crystal  space group  case  functional  remark  solute-vacancy binding energy (positive if they attract) [eV]
IrAl  Pm-3m  Cu migration by the vacancy mechanism, on Ir's site, paired with a vacancy of Ir  RPBE on r2SCAN geometries  not checked against measurements; may not be converged with the cell's size  -0.11
RhAl (rhodium aluminide)  Pm-3m  lithium diffusion by exchange with a vacancy, replacing aluminum, with an aluminum-site vacancy as its partner  RPBE on r2SCAN geometries  not checked against measurements; may not be converged with the cell's size  -0.18